According to r2SCAN+rVV10, a-SiBH (atomic ratio Si:B:H = 44:18:38, 1.761 g/cc) (remark: a learned potential made the glass; the alloy has partly unmixed) has a pressure P of 0.1 GPa.

According to r2SCAN+rVV10, a-SiBNH (atomic ratio Si:B:N:H = 20:29:21:30, 1.978 g/cc) (remark: a learned potential made the glass) has a pressure P of 1.3 GPa.